* GaO2Pd in P63/mmc, no. 194: r²SCAN volume 11.3 Å³/atom
* La2O2Sn in I4/mmm, no. 139: r²SCAN resistivity times mean free path along worst axis 232 ×10⁻¹⁶ Ω m²
* AuB2Nb4Sn in P-6m2, no. 187: r²SCAN resistivity times mean free path along worst axis 36.0 ×10⁻¹⁶ Ω m²
* Mo3Ni2Pt4 in C2/m, no. 12: r²SCAN energy of formation -0.21 eV/atom
* Al3PtSn2Y3 in P-62m, no. 189: r²SCAN resistivity times mean free path along worst axis 33.1 ×10⁻¹⁶ Ω m²
* Cu5TiZn2 in I4/mmm, no. 139: r²SCAN states at the Fermi level per eV per atom of its element (Ti 3d) 1.17, states at the Fermi level per eV per atom of its element (Cu 3d) 0.076, states at the Fermi level per eV per atom of its element (Zn 3d) 0.005
* Yb2SiS4 in P21/m: r²SCAN calculated band gap 0.14 eV
* Ag2InGaTe4 in I-4: GW (G0W0 from r²SCAN) quasiparticle weight at valence top 0.75, quasiparticle weight at conduction bottom 0.77